Computed values

| formula | space group | case | theory | remark | result |
|---|---|---|---|---|---|
| monoclinic ZrO2 | P21/c | C on O's site next to Mg on Zr's site, in its lowest form at each charge | DD-r²SCAN | not checked against measurements | minimum principal component of the elastic dipole tensor, charge state +2, Fermi level at the valence band maximum (positive for expansion) -2.7 eV; elastic dipole tensor, middle principal component, q = +2, EF at VBM, positive if the defect expands the lattice 0.5 eV; P1 in the +2 charge state for EF = Ev (elastic dipole principal values ordered P1 ≥ P2 ≥ P3, positive for dilatation of the crystal) 3.9 eV |
| Ir(111) slab with a p(2×2) array of O adatoms in threefold fcc positions (¼ monolayer) | - | Al atom (bonded to 3 H and N) of intact adsorbed AlH3(NMe3), coverage = 0.98/nm2 | r²SCAN ΔSCF on r²SCAN+rVV10 geometries | its lab check passed, but had no case like this; its calibration, in a metal, may not carry over; at best metastable, as a reacted form is lower | Al 2p3/2 core-level binding energy relative to EF (calibrated against one experimental peak) 71.91 eV |
| a-In-Zn-O (cation ratio In:Zn = 1:2) | - | O atom (bonded to 1 In and 2 Zn; 3.68 Å from the defect) at an O vacancy holding one H (charge -1; as H on metal; the missing O was bonded to 2 In and 2 Zn; nearest metals Zn at 1.9 Å, In at 2.1 Å, In at 2.3 Å, Zn at 2.7 Å and Zn at 3.2 Å) | r2SCAN meta-GGA | not checked against measurements; a learned potential made the glass; it may ionize in a larger cell; metals trap two of the electrons, and in HSE06 such forms are almost never as stable as charge +1; without the cell's charged background, about 0.2 eV higher per unit of positive charge; with the core hole its sign may differ | O 1s binding energy shift in the initial-state approximation, relative to the O mean in the pristine film -0.35 eV; initial-state contribution to the O 1s binding energy shift, referenced to the same atom with no defect present -0.04 eV |
| CO adsorbed on AlN(0001), with three F for every four top Al atoms | - | coverage 1.00 per nm², intact | r²SCAN+rVV10 | not checked against measurements; the slab has an unscreened polarization field; a bond of the surface opens | adsorption energy, defined as E(adsorbate/surface) − E(surface) − E(free adsorbate) -1.16 eV |